DFT results

Formula & Space group & Case & Theory & Remark & BEEF-vdW energy relative to the mixture of competing phases [meV atom⁻¹] \\
\hline
OsTa4 & #87 & compare: mixture & BEEF-vdW against the same mixture relaxed again & - & 10 \\
OsNdSi3 & #107 & compare: mixture & BEEF-vdW against the same mixture relaxed again & - & 3 \\
Ni20Sn3B6 & Fm-3m & compare: mixture & BEEF-vdW against the same mixture relaxed again & - & 7 \\
Al3Zn10Li2Cs & #189 & compare: mixture & BEEF-vdW against the same mixture relaxed again & relaxed again to a volume 9% larger than its try's & 5 \\